Computed values

Task: estimate the r2SCAN result for the lithium silicide Li3Si (space group Fm-3m).
Answer: calculated band gap 0.00 eV

Task: estimate the r2SCAN+rVV10 result for RbMnBi intermetallic (space group P4/nmm).
Answer: density 5.88 g/cm³, energy above competing phases -56 meV/atom and cohesive energy 2.66 eV/atom

Task: estimate the HSEsol result for the rubidium selenide Rb2Se2 (space group P-62m).
Answer: formation energy -1.04 eV/atom

Q: What does r2SCAN give for RbAlF4 (space group P4/mbm)?
A: The calculated least direct gap is 8.31 eV.

Task: estimate the HSE06 result for low-barium disilicate.
Answer: calculated band gap 6.57 eV

Task: estimate the r2SCAN+U result for Cr4O5(OH)3 (space group Cm).
Answer: density 4.60 g/cm³ and states at Fermi level 0.094 per eV per atom

Q: What does r2SCAN+rVV10 give for EuMg2Sb2 (space group P-3m1)?
A: The formation energy is -0.91 eV/atom.

Q: What does r2SCAN+rVV10 give for Sr2BC2N2(CN) (space group Cm)?
A: The volume is 15.7 Å³/atom.

Q: What does r2SCAN+U give for Co2Si5O12 (space group I222)?
A: The density is 2.79 g/cm³ and the energy above competing phases is 39 meV/atom.

Task: estimate the PBE result for needle-like strontium hafnium selenide (space group Pnma).
Answer: formation energy -1.60 eV/atom

Q: What does r2SCAN give for Na2BaWO5 (space group Ama2)?
A: The magnetic moment is 0.00 μB/atom.

Q: What does r2SCAN give for MgAu4Sn5 intermetallic (space group C2/m)?
A: The formation energy is -0.20 eV/atom.

Task: estimate the r2SCAN result for Ta3Mn8Al5 intermetallic (space group Pm-3m).
Answer: largest atomic moment 3.16 μB, magnetisation 1.07 T, size of the spin polarisation at Fermi level 19 % and lead of parallel spins over the best other order 93 meV per magnetic atom

Task: estimate the HSE06 result for NaLaMgTeO6 (space group P21/m).
Answer: calculated least direct gap 4.74 eV

Q: What does r2SCAN+rVV10 give for ThGeTe (space group P4/nmm)?
A: The volume is 27.2 Å³/atom.

Q: What does r2SCAN give for the thallium silver gold sulfide Tl2AgAuS2 (space group C2/c)?
A: The volume is 26.1 Å³/atom.